First-principles data

PrCoGe2 (Cmcm); r²SCAN; elastic shear modulus 53 GPa; Young's modulus E 134 GPa
Nb7TcB8O32 (I-42m); r²SCANh; net magnetization 0.00 μB/atom
tetragonal Mg<sub>4</sub>Ti<sub>3</sub>O<sub>10</sub> (I4<sub>1</sub>/a); HSE06; volume per atom 11.0 Å3/atom
cubic Mg<sub>3</sub>In<sub>2</sub>Si<sub>3</sub>O<sub>12</sub> (Ia-3d); r²SCAN; net magnetization 0.00 μB/atom